First-principles data

ZnIn2Se4 (P63mc) | derived from a calculation of effective masses (r2SCAN on HSE06+D3's structure, without spin-orbit coupling) | average intralayer effective mass of electrons at the r²SCAN level 0.11 m0
GaSeCl (Pca21) | derived from a calculation of effective masses (r2SCAN on HSE06+D3's structure, without spin-orbit coupling) | average intralayer effective mass of electrons at the r²SCAN level 0.41 m0
tetragonal Zn₂SeBr₂ (I-4m2) | derived from a calculation of effective masses (r2SCAN on HSE06+D3's structure, without spin-orbit coupling) | average intralayer effective mass of electrons at the r²SCAN level 0.24 m0
trigonal Ca₅Ge₅H₂Br₁₄ (P3m1) | DFT (r2SCAN) | average intralayer effective mass of electrons at the r²SCAN level 0.23 m0
InOI (Pmmn) | DFT (r2SCAN) | average intralayer effective mass of electrons at the r²SCAN level 0.24 m0
trigonal In₂AlAsSe₃ (P3m1) | derived from a calculation of effective masses (r2SCAN on HSE06+D3's structure, without spin-orbit coupling) | average intralayer effective mass of electrons at the r²SCAN level 0.14 m0
hexagonal GaSeBr (P6₃mc) | derived from a calculation of effective masses (r2SCAN on HSE06+D3's structure, without spin-orbit coupling) | average intralayer effective mass of electrons at the r²SCAN level 0.16 m0
ZnIn2S4 (R3m) | derived from a calculation of effective masses (r2SCAN on HSE06+D3's structure, without spin-orbit coupling) | average intralayer effective mass of electrons at the r²SCAN level 0.20 m0
Cu7Ga11S20 (P222) | derived from a calculation of effective masses (r2SCAN on HSE06+D3's structure, without spin-orbit coupling) | average intralayer effective mass of electrons at the r²SCAN level 0.25 m0
monoclinic PbCdI₄ (P2/m) | DFT (r2SCAN) | average intralayer effective mass of electrons at the r²SCAN level 0.55 m0
CaCdSbBr (P-3m1) | derived from a calculation of effective masses (r2SCAN on HSE06+D3's structure, without spin-orbit coupling) | average intralayer effective mass of electrons at the r²SCAN level 0.27 m0
tetragonal SbOI (P4/nmm) | DFT (r2SCAN) | average intralayer effective mass of electrons at the r²SCAN level 0.20 m0
trigonal Zn₂P₂Se₆ (P-31c) | derived from a calculation of effective masses (r2SCAN on HSE06+D3's structure, without spin-orbit coupling) | average intralayer effective mass of electrons at the r²SCAN level 0.16 m0
TaNbO4Br2 (Cm) | derived from a calculation of effective masses (r2SCAN on HSE06+D3's structure, without spin-orbit coupling) | average intralayer effective mass of electrons at the r²SCAN level 0.45 m0
I-Cu₂WS₄ | derived from a calculation of effective masses (r2SCAN on HSE06+D3's structure, without spin-orbit coupling) | average intralayer effective mass of electrons at the r²SCAN level 0.84 m0